r2SCAN gives Hf₀.₅Zr₀.₅O₂ in the polar orthorhombic Pca2_1 structure with Al replacing 6.25% and Y replacing 6.25% of the cations, charge-balanced by vacancies on 3.12% of the O sites (fully relaxed, single Hf₁₄Zr₁₄Al₂Y₂O₆₂ SQS) an εr^S (static, mean) of 26.6, a long-axis (a) static dielectric constant, strain-clamped of 20.8, a constant-strain static dielectric constant, b-axis component of 26.9 and a static relative permittivity εr along the polar c-axis at constant strain of 32.1.
transition-state theory on optB88-vdW//r2SCAN+rVV10 gives the reaction [C4H9N]H* + HfCl4 → [C4H9N]HfCl3* + HCl at a full inhibitor layer of butylamine (bound by BuNH2 → C4H10N* + ½ H2; 2.5 per nm²) on pristine Ru(0001) (supercell area 1.57 nm², p_gas = 10 Pa) (remark: not checked against measurements; from a constrained structure, not a true saddle; the products lie above the transition state; with estimated vibrations) a log10 k_fwd (k_fwd in s⁻¹, adsorbed reactant) at 250 °C of -2.9.